DFT results

We ran r2SCAN on LaIr5 (space group No. 191) and found that its rms group velocity of electrons at the Fermi energy is 3.82 10⁵ m/s, its ωp,a is 4.59 eV, its Drude plasma frequency for E ∥ b is 4.59 eV and its intraband plasma frequency for c-axis polarisation is 6.15 eV.
We ran r2SCAN on BeAl2Ge2O8 (space group I41/acd) and found that its ρ is 4.63 g/cc, its energy relative to competing phases is 18 meV per atom and its E_coh per atom is 5.75 eV per atom.